Compound & Space group & Functional & Result \\
\hline
Cs$_{6}$Pb$_{7}$Tl$_{2}$ & P1, #1 & HSE06 & computed band-gap energy 0.81 eV \\
AuCeSn & P6$_{3}$mc, #186 & r2SCAN & calculated density 9.92 g/cm3; energy above the convex hull of competing phases -129 meV atom⁻¹; E$_{coh}$ 4.45 eV per atom \\
FIPt & Pc, #7 & HSE06 & computed direct gap E$_{g}$^dir 1.81 eV \\
Pd$_{2}$SnTh$_{2}$ & P4/mbm, #127 & r2SCAN & E$_{form}$ -0.89 eV per atom \\